Simulation summary

monoclinic Au2CuSn4 (C2/m) by HSE06 hybrid DFT → D(E) averaged from about 0.4 eV below to about 0.4 eV above E_F 0.325 states/eV per atom
tetragonal MgPt2In (P4/mmm), Hg substitutional on In (HgIn), 1 out of 8 by SG4 → D(E) averaged from about 0.4 eV below to about 0.4 eV above E_F 0.258 states/eV per atom
tetragonal La5Ag2In (I4/mcm), neutral La self-interstitial (La(i)), 32-atom supercell by DFT-LDA → D(E) averaged from about 0.4 eV below to about 0.4 eV above E_F 1.197 states/eV per atom
trigonal Nb3V2C2N3 (P3m1), neutral vacancy on the vanadium sublattice (v(V)) (next to 3 C and 3 N), 40-atom supercell by r2SCAN meta-GGA → D(E) averaged from about 0.4 eV below to about 0.4 eV above E_F 0.411 states/eV per atom
AlB2-type ZrB2, Ga substitutional on B (GaB), 1 out of 16 by r2SCAN meta-GGA → D(E) averaged from about 0.4 eV below to about 0.4 eV above E_F 0.106 states/eV per atom
monoclinic CaCu6Al6 (C2/m), neutral Al-on-Cu antisite defect (AlCu) (site 1 of 2), 26-atom supercell by HSE06 hybrid DFT → D(E) averaged from about 0.4 eV below to about 0.4 eV above E_F 0.208 states/eV per atom
tetragonal Ti5Se4 (I4/m), Ni substitutional on Ti (NiTi) (12-fold site), 1 out of 15 by vdW-DF-C09 → D(E) averaged from about 0.4 eV below to about 0.4 eV above E_F 0.790 states/eV per atom
D022 TiAl3 (I4/mmm), Au substitutional on Ti (AuTi), 1 out of 9 by HSE06 hybrid DFT → D(E) averaged from about 0.4 eV below to about 0.4 eV above E_F 0.341 states/eV per atom